## zinc indium selenide (ZnIn2Se4) [P-42m, #111]
vdW-DF results
harmonic mean of the directional hole effective masses: 0.314 m₀
Hill shear modulus: 16.96 GPa
modulus of elasticity (Hill average): 43.24 GPa
C11: 45.43 GPa
C12: 26.46 GPa
C13: 24.69 GPa

## BaAuBiSe3 [P21/m, #11]
r2SCAN meta-GGA results
harmonic mean of the directional hole effective masses: 1.260 m₀

## BaScAgS2Se [Cmcm, #63]
r2SCAN meta-GGA results
harmonic mean of the directional hole effective masses: 0.586 m₀

## YTlSSe [P63mc, #186]
r2SCAN meta-GGA results
harmonic mean of the directional hole effective masses: 0.335 m₀

## BaAl2S4 [I422]
r2SCAN meta-GGA results
remark: doubtful
harmonic mean of the directional hole effective masses: 1.793 m₀

## MgAg2TiS4 [I-4, #82]
mBJ results
harmonic mean of the directional hole effective masses: 1.368 m₀

## MgCdZnS3 [Imm2, #44]
MS2 results
harmonic mean of the directional hole effective masses: 0.537 m₀

## CaMg5As4 [P-3m1, #164]
r2SCAN meta-GGA results
harmonic mean of the directional hole effective masses: 0.270 m₀

## O3-nickel dioxide, sheet, number of layers: 1
rVV10 results
harmonic mean of the directional hole effective masses: 4.145 m₀

## Zn3CdGa2N2O4 [P1, #1]
DFT (PBEsol) results
harmonic mean of the directional hole effective masses: 0.439 m₀
mixing enthalpy with respect to Cmc21 Zn2GaNO2 and Cmc21 Cd2GaNO2: 8.020 meV per atom

## Ba2SeH2 [P-3m1, #164]
TPSS results
harmonic mean of the directional hole effective masses: 0.702 m₀

## CsKIn2F6 [R3, #146]
N12 results
harmonic mean of the directional hole effective masses: 1.968 m₀
mixing enthalpy with respect to R-3 KInF3 and R-3 CsInF3: 8.089 meV per atom